DFT results

| Formula | Space group | System | Functional | Surface energy σ [J m-2] |
|---|---|---|---|---|
| tetragonal AlGa2Sc(111) | #123 | - | r²SCAN | 1.00 |
| rhombohedral TaBa6KSi6F42(14-50) | #148 | - | r²SCAN | 0.33 |
| hexagonal AuRe2W6C7(0001) | #187 | - | r²SCAN | 1.82 |
| LiGdHg7Zn7Se8S8 | Cm | (31-1) surface | r²SCAN+rVV10 | 0.47 |